DFT results

r²SCAN predicts that an O atom (bonded to 1 Ga and 2 Zn; 3.43 Å from the defect) at an O vacancy (charge 0; the missing O was bonded to 1 In and 3 Zn; nearest metals Zn at 1.8 Å, In at 1.9 Å, Zn at 2.3 Å and Zn at 2.7 Å) in amorphous InGaZnO4 with a low mass density of 5.24 g cm⁻³ (remark: such values missed their lab check; a learned potential made the glass) has a ¹⁷O NMR quadrupolar coupling parameter C_Q of 5.14 MHz and a quadrupolar asymmetry parameter ηQ of 0.42.